| formula | space group | case | method | remark | conduction band minimum below the vacuum level [eV] |
|---|---|---|---|---|---|
| In₂(C₂O₄)(SeO₃)₂·4H₂O | P-1, #2 | (001) surface plane, terminated by O over O and H, from the bulk band edges | HSE06 | - | 2.55 |
| Ba₄Fe₃Se₁₀ | P2₁/c, #14 | (010) surface plane, terminated by Se over half a plane of Fe, Se, Se, Ba, Ba and FeSe₂, from the bulk band edges | r²SCAN+rVV10 | - | 4.30 |
| NaP₂S₆Tb | P-1, #2 | (011) surface plane, terminated by S over Na, from the bulk band edges | r2SCAN | 4f levels left out | 3.15 |
| F₆Na₂Ti | P321, #150 | (11-20) surface plane, terminated by 2 Na over 2 F, from the bulk band edges | r2SCAN | - | 3.35 |
| CrO₆TaTi | P4₂nm, #102 | (110) surface plane, terminated by 3 O over Cr₂Ti₂Ta₂O₆, from the bulk band edges | r²SCAN+U | - | 4.96 |
| As₄Ba₂Sr | Fdd2, #43 | (101) surface plane, terminated by 2 As over Sr, from the bulk band edges | HSE06 | - | 2.97 |
| AuAlTe2 | Ibam | (010) surface, ending in Te over AuAl, from the bulk band edges | HSE06 | - | 3.94 |
| Ag₂Se₄Sn₃ | C2/m, #12 | (001) surface plane, terminated by Ag over Se, from the bulk band edges | HSE06 | - | 4.58 |